Computed values

Calculations on a complex of a vanadium dopant on a Si site and a Cl dopant on a C site in 4H-SiC (space group P6₃mc) (4H polytype, charge 0, spin 1, on the quasi-cubic site of C and the quasi-cubic site of Si, about Cs symmetry, nucleus: C with 3 Si at 1.84 Å and 1 V at 1.98 Å, 1.98 Å from the atom with the most spin, mean of 3 alike) with DD-PBE0 on HSE06 geometries yield an isotropic HFCC for ¹³C of -9.99 MHz, an anisotropic ¹³C HFC A_aniso (A∥ = A_iso + 2A_aniso) of 1.57 MHz and a Voronoi spin population of the atom of 0.005 electrons. With PBEsol on HSE06 geometries, we obtain for the point defect Pd_C in diamond (C) (charge -2, spin 1, about C3v symmetry, nucleus: C with 4 C at 1.47 to 1.56 Å, 2.66 Å from the atom with the most spin, mean of 3 alike) an isotropic HFCC for ¹³C of -3.25 MHz, an anisotropic ¹³C HFC A_aniso (A∥ = A_iso + 2A_aniso) of 0.46 MHz and a Voronoi spin population of the atom of 0.002 electrons.